First-principles data

With harmonic transition-state theory on RPBE//rev-vdW-DF2, we obtain for the elementary step CCH2CH2C* + * → CCH2CHC* + H* on Ir(111) a log10 k_fwd (s⁻¹) at 200 °C of 2.1, a log10 k_fwd (s⁻¹) at 300 °C of 4.0, a log10 k_fwd (s⁻¹) at 400 °C of 5.3 and a log10 of the reverse rate constant in s⁻¹ at 300 °C, per site at unit coverages of 6.8.
With harmonic transition-state theory on rev-vdW-DF2, we obtain for the splitting of adsorbed SiF into fluorine and silicon adatoms on the nickel-terminated (100) face of delta-phase Ni2Si (axes chosen so that b < a < c) (remark: this method missed its lab check on barriers) a log10 k_fwd (s⁻¹) at 200 °C of 1.9, a log10 k_fwd (s⁻¹) at 300 °C of 3.8 and a log10 k_fwd (s⁻¹) at 400 °C of 5.1.
With harmonic transition-state theory on rev-vdW-DF2, we obtain for the elementary step CH2CHCHCHO* + * → CH2CHCHCO* + H* on Rh(211) (remark: this method missed its lab check on barriers) a log10 k_fwd (s⁻¹) at 200 °C of 5.6, a log10 k_fwd (s⁻¹) at 300 °C of 6.8, a log10 k_fwd (s⁻¹) at 400 °C of 7.7 and a log10 of the reverse rate constant in s⁻¹ at 300 °C, per site at unit coverages of 7.0.
With harmonic transition-state theory on RPBE//rev-vdW-DF2, we obtain for CH2NC* → CH2* + CN* on Ru/Si-terminated RuSi(110) with the CsCl structure a log10 k_fwd (s⁻¹) at 200 °C of 5.4, a log10 k_fwd (s⁻¹) at 300 °C of 6.8, a log10 k_fwd (s⁻¹) at 400 °C of 7.9 and a log10 of the reverse rate constant in s⁻¹ at 300 °C, per site at unit coverages of 8.4.
Calculations on the reaction Ti(N(CH3)2)(Cp)* → Ti(N(CH3)2)* + (Cp)* on Si-terminated TiSi(210) (axes b < c < a) with harmonic transition-state theory on r²SCAN+rVV10//rev-vdW-DF2 (remark: the same calculation in rev-vdW-DF2 missed its lab check on barriers) yield a log10 k_fwd (s⁻¹) at 200 °C of -10.2, a log10 k_fwd (s⁻¹) at 300 °C of -6.0, a log10 k_fwd (s⁻¹) at 400 °C of -3.1 and a log10 of the reverse rate constant in s⁻¹ at 300 °C, per site at unit coverages of 6.1.
With harmonic transition-state theory on r²SCAN+rVV10//rev-vdW-DF2, we obtain for the reaction MoCp2* + O* → Mo(Cp)* + cyclo[CH(O)CHCHCHCH]* on Mo(321) (remark: the same calculation in rev-vdW-DF2 missed its lab check on barriers; the barrier may be far too high, as the path may not begin at the reactant's lowest pose; only an estimate, as no saddle converged) a log10 of the forward rate coefficient in s⁻¹ per surface site at 200 °C, for unit coverages of the reactants of -18.9, a log10 of the forward rate coefficient in s⁻¹ per surface site at 300 °C, for unit coverages of the reactants of -13.2, a log10 of the forward rate coefficient in s⁻¹ per surface site at 400 °C, for unit coverages of the reactants of -9.1 and a log10 of the reverse rate constant in s⁻¹ at 300 °C, per site at unit coverages of 1.2.
With harmonic transition-state theory on RPBE//rev-vdW-DF2, we obtain for the reaction MoOI* → MoO* + I* on Si-terminated Mo3Si(110) a log10 k_fwd (s⁻¹) at 200 °C of 7.5, a log10 k_fwd (s⁻¹) at 300 °C of 8.4, a log10 k_fwd (s⁻¹) at 400 °C of 9.0 and a log10 of the reverse rate constant in s⁻¹ at 300 °C, per site at unit coverages of 11.9.
With harmonic transition-state theory on optB88-vdW//rev-vdW-DF2, we obtain for hydrogen loss from adsorbed CHCHCHC (CHCHCHC* → CCHCHC* + H*) on the Si/Ti-terminated C54-TiSi2(131) slab with bulk axes a < b < c (remark: the same calculation in rev-vdW-DF2 missed its lab check on barriers) a log10 k_fwd (s⁻¹) at 200 °C of 3.1, a log10 k_fwd (s⁻¹) at 300 °C of 4.9, a log10 k_fwd (s⁻¹) at 400 °C of 6.1 and a log10 of the reverse rate constant in s⁻¹ at 300 °C, per site at unit coverages of 8.4.
Calculations on the dissociation of adsorbed CCN into adsorbed C2 and N on the Al/Ir-terminated IrAl(110) surface with harmonic transition-state theory on optB88-vdW//rev-vdW-DF2 (remark: the same calculation in rev-vdW-DF2 missed its lab check on barriers) yield a log10 k_fwd (s⁻¹) at 200 °C of -9.7, a log10 k_fwd (s⁻¹) at 300 °C of -5.9, a log10 k_fwd (s⁻¹) at 400 °C of -3.3 and a log10 of the reverse rate constant in s⁻¹ at 300 °C, per site at unit coverages of -6.2.
Calculations on the reaction Ru(C2H5)Cp(CO)2* → Ru(CH3CH)Cp(CO)2* + H* on Ru(0001) precovered with 5.0 O per nm² (slab cell with a surface area of 1.59 nm²) with harmonic transition-state theory on RPBE//rev-vdW-DF2 (remark: may be too fast, as any rise to the separated fragments isn't counted; the reactant is unbound in this method, so this means little) yield a log10 k_fwd (s⁻¹) at 200 °C of 7.2, a log10 k_fwd (s⁻¹) at 300 °C of 8.1 and a log10 k_fwd (s⁻¹) at 400 °C of 8.8.
With harmonic transition-state theory on RPBE//rev-vdW-DF2, we obtain for the *TaI2 + *H → *TaI + *HI step over N-terminated ε-phase TaN(10-11) (remark: no saddle, and the path may rise further) a log10 of the forward rate coefficient in s⁻¹ per surface site at 200 °C, for unit coverages of the reactants of -13.2, a log10 of the forward rate coefficient in s⁻¹ per surface site at 300 °C, for unit coverages of the reactants of -8.5, a log10 of the forward rate coefficient in s⁻¹ per surface site at 400 °C, for unit coverages of the reactants of -5.2 and a log10 of the reverse rate constant in s⁻¹ at 300 °C, per site at unit coverages of 7.9.
With harmonic transition-state theory on r²SCAN+rVV10//rev-vdW-DF2, we obtain for the Sc(C2H5)I2* fragmentation step giving ScI2* + C2H5* on an Al3Sc(111) slab with an Al/Sc mixed termination (remark: the same calculation in rev-vdW-DF2 missed its lab check on barriers) a log10 k_fwd (s⁻¹) at 200 °C of 6.6, a log10 k_fwd (s⁻¹) at 300 °C of 7.7, a log10 k_fwd (s⁻¹) at 400 °C of 8.4 and a log10 of the reverse rate constant in s⁻¹ at 300 °C, per site at unit coverages of 9.5.
With harmonic transition-state theory on r²SCAN+rVV10//rev-vdW-DF2, we obtain for CH3C(CH3)N* → CH3C(CH2)N* + H* on the Si-terminated NiSi2(111) surface (remark: the same calculation in rev-vdW-DF2 missed its lab check on barriers) a log10 k_fwd (s⁻¹) at 200 °C of 0.2, a log10 k_fwd (s⁻¹) at 300 °C of 2.2, a log10 k_fwd (s⁻¹) at 400 °C of 3.6 and a log10 of the reverse rate constant in s⁻¹ at 300 °C, per site at unit coverages of 2.0.
Calculations on the reaction Ru(acac)(CO)* → Ru(acac)* + CO* on Al-terminated RuAl(100) (acac: acetylacetonate) with harmonic transition-state theory on optB88-vdW//rev-vdW-DF2 (remark: the same calculation in rev-vdW-DF2 missed its lab check on barriers; the saddle has no imaginary mode on a rigid slab; the barrier may be too low, as DFT didn't follow the whole path) yield a log10 k_fwd (s⁻¹) at 200 °C of -12.6, a log10 k_fwd (s⁻¹) at 300 °C of -8.2, a log10 k_fwd (s⁻¹) at 400 °C of -5.2 and a log10 of the reverse rate constant in s⁻¹ at 300 °C, per site at unit coverages of 2.2.
Calculations on the reaction acac* + CH3OH* → Hacac* + CH3O* on Pt(111) (Hacac: acetylacetone (enol), acac: acetylacetonate) with harmonic transition-state theory on optB88-vdW//rev-vdW-DF2 (remark: the same calculation in rev-vdW-DF2 missed its lab check on barriers) yield a log10 of the forward rate coefficient in s⁻¹ per surface site at 200 °C, for unit coverages of the reactants of 9.2, a log10 of the forward rate coefficient in s⁻¹ per surface site at 300 °C, for unit coverages of the reactants of 9.7, a log10 of the forward rate coefficient in s⁻¹ per surface site at 400 °C, for unit coverages of the reactants of 10.0 and a log10 of the reverse rate constant in s⁻¹ at 300 °C, per site at unit coverages of 13.1.
Calculations on the surface reaction CHC(CH)NCH_ads → CHCCH_ads + HCN_ads on CoSi2(111), Si termination with harmonic transition-state theory on rev-vdW-DF2 (remark: this method missed its lab check on barriers) yield a log10 k_fwd (s⁻¹) at 200 °C of 4.2, a log10 k_fwd (s⁻¹) at 300 °C of 5.8, a log10 k_fwd (s⁻¹) at 400 °C of 6.9 and a log10 of the reverse rate constant in s⁻¹ at 300 °C, per site at unit coverages of 6.3.
With harmonic transition-state theory on optB88-vdW//rev-vdW-DF2, we obtain for the reaction between adsorbed NH3 and one iodine adatom giving surface-bound NH2 and HI on the Si-terminated (011) face of MnP-structured RhSi (axes chosen so that b < a < c) (remark: the same calculation in rev-vdW-DF2 missed its lab check on barriers) a log10 of the forward rate coefficient in s⁻¹ per surface site at 200 °C, for unit coverages of the reactants of 1.4, a log10 of the forward rate coefficient in s⁻¹ per surface site at 300 °C, for unit coverages of the reactants of 3.6, a log10 of the forward rate coefficient in s⁻¹ per surface site at 400 °C, for unit coverages of the reactants of 5.1 and a log10 of the reverse rate constant in s⁻¹ at 300 °C, per site at unit coverages of 11.5.
With harmonic transition-state theory on optB88-vdW//rev-vdW-DF2, we obtain for the Ni(CO)2* fragmentation step giving Ni(CO)* + CO* on a NiSi(111) slab with an Ni/Si mixed termination (remark: the same calculation in rev-vdW-DF2 missed its lab check on barriers; no saddle was found on the path) a log10 k_fwd (s⁻¹) at 200 °C of 10.8, a log10 k_fwd (s⁻¹) at 300 °C of 11.1, a log10 k_fwd (s⁻¹) at 400 °C of 11.4 and a log10 of the reverse rate constant in s⁻¹ at 300 °C, per site at unit coverages of 8.4.
Calculations on the elementary step CH3CH(CH3)NC(CH3)NC(CH3)2O* + * → CH3CH(CH3)NC(CH3)NC(CH3)CH3* + O* on Cu(111) with harmonic transition-state theory on r²SCAN+rVV10//rev-vdW-DF2 (remark: the same calculation in rev-vdW-DF2 missed its lab check on barriers) yield a log10 k_fwd (s⁻¹) at 200 °C of 2.7, a log10 k_fwd (s⁻¹) at 300 °C of 4.5, a log10 k_fwd (s⁻¹) at 400 °C of 5.8 and a log10 of the reverse rate constant in s⁻¹ at 300 °C, per site at unit coverages of 11.4.
With harmonic transition-state theory on r²SCAN+rVV10//rev-vdW-DF2, we obtain for the decomposition of CHNH* to CH* + NH* on the Si-terminated (10-11) facet of hexagonal-phase MoSi2 (remark: the same calculation in rev-vdW-DF2 missed its lab check on barriers; the barrier may be too low, as DFT didn't follow the whole path) a log10 k_fwd (s⁻¹) at 200 °C of 1.3, a log10 k_fwd (s⁻¹) at 300 °C of 3.5, a log10 k_fwd (s⁻¹) at 400 °C of 5.0 and a log10 of the reverse rate constant in s⁻¹ at 300 °C, per site at unit coverages of -1.3.
Calculations on the reaction Ti(N(CH3)2)(NH)* → Ti(N(CH3)2)* + NH* on N/Ti-terminated TiN(100) with harmonic transition-state theory on r²SCAN+rVV10//rev-vdW-DF2 (remark: the same calculation in rev-vdW-DF2 missed its lab check on barriers; the saddle has no imaginary mode on a rigid slab) yield a log10 k_fwd (s⁻¹) at 200 °C of -16.9, a log10 k_fwd (s⁻¹) at 300 °C of -11.7, a log10 k_fwd (s⁻¹) at 400 °C of -8.1 and a log10 of the reverse rate constant in s⁻¹ at 300 °C, per site at unit coverages of 8.5.
Calculations on AlHCl2* → AlHCl* + Cl* on the Al-terminated Al3Ta(110) surface with harmonic transition-state theory on optB88-vdW//rev-vdW-DF2 (remark: the same calculation in rev-vdW-DF2 missed its lab check on barriers) yield a log10 k_fwd (s⁻¹) at 200 °C of 7.1, a log10 k_fwd (s⁻¹) at 300 °C of 8.1, a log10 k_fwd (s⁻¹) at 400 °C of 8.8, a log10 of the reverse rate constant in s⁻¹ at 300 °C, per site at unit coverages of 12.6 and a log₁₀ of the surface reaction probability per collision from the gas phase at 300 °C of 0.0.
Calculations on the reaction (CH3)3CNH2* → CH3C(CH3)CH3* + NH2* on Mo/N-terminated β-Mo2N(001) with harmonic transition-state theory on rev-vdW-DF2 (remark: this method missed its lab check on barriers) yield a log10 k_fwd (s⁻¹) at 200 °C of 0.9, a log10 k_fwd (s⁻¹) at 300 °C of 3.0, a log10 k_fwd (s⁻¹) at 400 °C of 4.5, a log10 of the reverse rate constant in s⁻¹ at 300 °C, per site at unit coverages of -0.3 and a log₁₀ of the surface reaction probability per collision from the gas phase at 300 °C of -0.9.
Calculations on the reaction SiH2Cl* → SiHCl* + H* on Si-terminated HfSi(210) (axes b < c < a) with harmonic transition-state theory on rev-vdW-DF2 (remark: this method missed its lab check on barriers) yield a log10 k_fwd (s⁻¹) at 200 °C of 10.3, a log10 k_fwd (s⁻¹) at 300 °C of 10.8, a log10 k_fwd (s⁻¹) at 400 °C of 11.1 and a log10 of the reverse rate constant in s⁻¹ at 300 °C, per site at unit coverages of 10.8.